Q: What does PET-MAD-S 1.6 (machine-learned potential) give for PdPtSi2 (Pmn21) (+1.6% strain applied along the [100] axis)?
A: The strain-induced change in total energy is 1.353 meV atom⁻¹ and the uniaxial stress (tension positive) is 1.813 GPa.

Task: estimate the rigid-ion Morse (force field) result for Zr2SrBaO6 (Amm2) (remark: doubtful; without LO-TO splitting).
Answer: highest optical phonon frequency at Γ 872 cm-1